DFT results

Q: What does HSE06 give for Mg replacing Si neighboring Sc replacing Si in 4H-SiC (P6₃mc) (4H polytype, charge +1, spin 2, on the hexagonal site of Si and the quasi-cubic site of Si, about Cs symmetry, nucleus: Si with 4 C at 1.86 to 1.89 Å, 5.98 Å from the atom with the most spin, mean of 2 alike) (remark: the ground state is unsure)?
A: The net spin on the atom (in its Voronoi cell) is 0.003 electrons, the net s spin on the atom (in its PAW sphere) is -0.003 electrons, the net p spin on the atom (in its PAW sphere) is -0.003 electrons and the net d spin on the atom (in its PAW sphere) is 0.010 electrons.